First-principles data

optPBE-vdW run on ScTi₄Ir₅ (P4/mmm, no. 123) (remark: doubtful: it includes the strain energy of another functional's geometry) finished: ΔHf = -0.91 eV/atom
SevenNet-0 (machine-learned potential) run on MgCr₅Te₈ (F-43m, no. 216) finished: ΔHf = -0.31 eV/atom
GGA-PBEsol run on Co₂In₃ (P-3m1, no. 164) finished: ΔHf = 0.03 eV/atom
r²SCAN+D3(BJ) run on Sc5Rh4Sn (P4/mmm) (remark: doubtful: it includes the strain energy of another functional's geometry) finished: ΔHf = -1.01 eV/atom
r²SCAN+SOC run on Sc2Te3 (C2/m) (remark: doubtful: it includes the strain energy of another functional's geometry) finished: ΔHf = -1.45 eV/atom
GGA-PBEsol run on CaTi₂N₃ (Immm, no. 71) finished: ΔHf = -1.67 eV/atom
r²SCAN run on CeRu₂P₂ (I4/mmm, no. 139) finished: ΔHf = -1.10 eV/atom
r²SCAN run on GaAl₄P₄As (Cm, no. 8) finished: ΔHf = -0.68 eV/atom
rSCAN run on TiNb₃Co₈Al₄ (Pm-3m, no. 221) (remark: doubtful: it includes the strain energy of another functional's geometry) finished: ΔHf = -0.51 eV/atom
LDA run on Li₆TaNb₄VCo₆Al₆ (P1, no. 1) (remark: doubtful: it includes the strain energy of another functional's geometry) finished: ΔHf = -0.21 eV/atom
N12 run on ZrTi₂SiO₈ (Cmmm, no. 65) (remark: doubtful: it includes the strain energy of another functional's geometry) finished: ΔHf = -2.93 eV/atom
r²SCAN+D3(BJ) run on L12 VRh₃ finished: ΔHf = -0.42 eV/atom
PET-OMat-S (machine-learned potential) run on TaNb3C2 (Pmc21) finished: ΔHf = -0.53 eV/atom
HSE run on Nb₃W₆Ta₂Mo (Immm, no. 71) finished: ΔHf = -0.07 eV/atom
r²SCAN+SOC run on Ta6Ru5Rh (C2/m) (remark: doubtful: it includes the strain energy of another functional's geometry) finished: ΔHf = -0.43 eV/atom
r²SCAN+D3(BJ) run on In₃SbTe₆ (Pm, no. 6) finished: ΔHf = -0.32 eV/atom